Compound & System & Method & Remark & Result \\
\hline
clean (0001) surface of ruthenium & reaction C4H10N* + H2 → BuNH2 + H* at a full inhibitor layer of butylamine (bound by BuNH2 → C4H10N* + ½ H2; 2.5 per nm²), A = 1.57 nm² per cell & r2SCAN+rVV10 & this method missed its lab check on layers' densities and losses; a lower path may exist & apparent barrier (transition state vs. separated reactants) 0.20 eV; max ΔE‡ from a minimum on the path 0.64 eV \\
bare Cu(111) & reaction [C5H4N]* + HfCp2Me2 → Me* + [C5H4N]Hf(C5H5)2Me* (HfCp2Me2 = bis(cyclopentadienyl)dimethylhafnium) at a full inhibitor layer of pyridine (bound by pyridine → C5H4N* + ½ H2; 4.7 per nm²), less one molecule per cell,, 1.48 nm² cell & r2SCAN+rVV10 & not checked against measurements; an unconfirmed saddle & apparent barrier (transition state vs. separated reactants) 1.86 eV; energy barrier with respect to the adsorbed state 2.59 eV \\
clean (110) surface of tungsten & reaction Hf(NMe2)4 → C8H23HfN4* + H* (by C-H scission; Hf(NMe2)4 = tetrakis(dimethylamido)hafnium) at a full inhibitor layer of (3-aminopropyl)triethoxysilane (bound by APTES → SiC7H18NO2* + C2H5O*; 1.3 per nm²), less one molecule per cell,, A = 1.48 nm² per cell & r2SCAN+rVV10 & not checked against measurements; an unconfirmed saddle & apparent barrier (transition state vs. separated reactants) -1.95 eV; energy barrier with respect to the adsorbed state 0.58 eV; shift of the transition-state energy by the inhibitor, inhibited less uninhibited surface, each at its best site 1.67 eV \\
a-SiO$_{2}$ slab with 4.1 surface OH per nm² & reaction AlH3(NMe3) → AlH3* + NMe3 (AlH3(NMe3) = trihydrido(trimethylamine)aluminium) at a full inhibitor layer of (dimethylamino)trimethylsilane (bound by SiMe3(NMe2) + H* → SiC3H9* + C2H7N; 2.8 per nm²), less one molecule per cell,, A = 1.45 nm² per cell & rev-vdW-DF2//r2SCAN+rVV10 & not checked against measurements; from a constrained structure, not a true saddle; one patch of a glass that a learned potential made; the products lie above the transition state; the slab has a lower form & apparent barrier (transition state vs. separated reactants) -0.08 eV; shift of the transition-state energy by the inhibitor, inhibited less uninhibited surface, each at its best site 0.16 eV \\
clean (100)-oriented TiN surface & reaction [C4H9S]* + AlHMe2 → Me* + [C4H9S]AlHMe (AlHMe2 = hydridodimethylaluminium) at a full inhibitor layer of butanethiol (bound by BuSH → C4H9S* + ½ H2; 5.6 per nm²), less one molecule per cell,, A = 1.78 nm² per cell & rev-vdW-DF2//r2SCAN+rVV10 & not checked against measurements; from a constrained structure, not a true saddle; other bonds change too; the products lie above the transition state; the reference layer relaxed to a lower form; the top may be a constrained point on the way into the layer & apparent barrier (transition state vs. separated reactants) 0.38 eV \\
a-HfO$_{2}$ slab with 6.7 surface OH per nm² & reaction [C4H9S]* + ZnEt2 → Et* + [C4H9S]ZnEt (ZnEt2 = diethylzinc) at a full inhibitor layer of butanethiol (bound by BuSH + OH* → C4H9S* + H2O; 3.3 per nm²), A = 1.19 nm² per cell & ωB97M-V//r2SCAN+rVV10 & not checked against measurements; from a constrained structure, not a true saddle; one patch of a glass that a learned potential made; the constraint may raise the top & apparent barrier (transition state vs. separated reactants) -0.21 eV; energy barrier with respect to the adsorbed state 0.57 eV \\
clean (111) surface of platinum & reaction C2H3O2* + H2O → AcOH + OH* at a full inhibitor layer of acetic acid (bound by AcOH → C2H3O2* + ½ H2; 7.2 per nm²), A = 1.67 nm² per cell & optB88-vdW//r2SCAN+rVV10 & r2SCAN+rVV10 missed its lab check on layers' densities and losses; a higher saddle may lie on the way & apparent barrier (transition state vs. separated reactants) 0.14 eV \\
pristine Si–Co–Si trilayer-terminated CoSi$_{2}$(111) & reaction Ru(tmm)(CO)3 → Ru(tmm)(CO)2* + CO* (Ru(tmm)(CO)3 = tricarbonyl(trimethylenemethane)ruthenium) at a full inhibitor layer of aniline (bound by aniline → C6H6N* + H*; 3.6 per nm²), A = 1.10 nm² per cell & rev-vdW-DF2//r2SCAN+rVV10 & not checked against measurements; a structure isn't fully relaxed; from a constrained structure, not a true saddle; the true top may be higher & apparent barrier (transition state vs. separated reactants) 1.77 eV; energy barrier with respect to the adsorbed state 2.29 eV; shift of the transition-state energy by the inhibitor, inhibited less uninhibited surface, each at its best site 3.25 eV \\
a-Al$_{2}$O$_{3}$ slab with 7.2 surface OH per nm² & reaction [C6H5N]H* + MoO2(acac)2 → [C6H5N]MoO2(acac)* + Hacac (MoO2(acac)2 = bis(acetylacetonato)dioxomolybdenum) at a full inhibitor layer of aniline (bound by aniline + OH* → C6H6N* + H2O; 4.5 per nm²), less one molecule per cell,, A = 1.11 nm² per cell & HSE06-D3(BJ)//r2SCAN+rVV10 & not checked against measurements; one patch of a glass that a learned potential made; the slab has a lower form & apparent barrier (transition state vs. separated reactants) 0.89 eV; reaction energy before product desorption, relative to the separated reactants -0.67 eV; energy of the separated products relative to the separated reactants -0.14 eV \\